Simulation summary

DFT (r2SCAN) run on HfCu₄ZnAl₂ [#166] finished: mean Bader charge (Hf) = 1.52 e, mean Bader charge (Cu) = -1.09 e, mean Bader charge (Zn) = 0.16 e, mean Bader charge (Al) = 1.35 e
DFT (r2SCAN) run on MgInSn2 [P4/mmm], 119Sn Mössbauer spectrum finished: isomer shift against CaSnO3 or SnO2 (Sn) = 2.71 mm/s, quadrupole splitting (Sn) = -0.66 mm/s, field gradient Vzz (Sn) = 7.77 ×10²¹ V/m², field gradient's asymmetry (Sn) = 0.44